chalcopyrite BeGeP2 was studied in DD-r2SCANH with spin-orbit coupling, where its calculated VBM–CBM gap equals 1.62 eV.

Within r2SCAN meta-GGA, Ti12Zr3RhBa16O48 (R3m, No. 160) (remark: the magnetic order is undecided) is found to have a net magnetic moment μ of 0.01 μB per atom.

La3Pd3Zn8 (Immm) was studied in DFT (PBEsol), where its enthalpy of formation equals -0.50 eV atom⁻¹.

Within the study of a defect (r2SCAN, against HSE06's band edges), an interstitial bromine atom (Br_i) in Al3LaO6 (C2/c, No. 15) is found to have a mid-gap defect formation energy in the most favourable chemical-potential limit of 2.45 eV and an energy to form the interstitial from its elemental reservoir at a mid-gap Fermi level of 1.37 eV.